DFT results

As2 Ca1 Cd2 in I4/mmm / r2SCAN+SOC (remark: doubtful: it includes the strain energy of another functional's geometry) / formation energy: -0.53 eV atom⁻¹
Co1 Se2 Zr6 in P-62m / MACE-MPA-0 (machine-learned potential) / formation energy: -0.70 eV atom⁻¹
Ag1 C2 In1 Zr4 in P-6m2 / AM05 / formation energy: -0.65 eV atom⁻¹
Sn1 Ta1 Ti2 in P4/mmm / PBEsol / formation energy: -0.31 eV atom⁻¹